Computed values

monoclinic C13H11Cl2N3O3 [#4]; HSE06; theoretical band gap: 2.99 eV
monoclinic C2H2KN9 [#14]; HSE06; theoretical band gap: 4.87 eV
Rb3SrZn2F9 [P-3m1]; r2SCAN; theoretical band gap: 5.45 eV
C2H7MnO8P [P21/c]; r²SCAN+U+rVV10; theoretical band gap: 4.25 eV
rhombohedral Ce3Cs4LaS8 [#166]; r²SCAN+rVV10; theoretical band gap: 0.68 eV
monoclinic MgMn2Na2O6 [#12]; HSE06; theoretical band gap: 3.81 eV
AgNi2S3 [P-3m1]; HSE06; theoretical band gap: 0.28 eV
Th3Ir2Ge4 [C2/m]; r2SCAN; theoretical band gap: 0.00 eV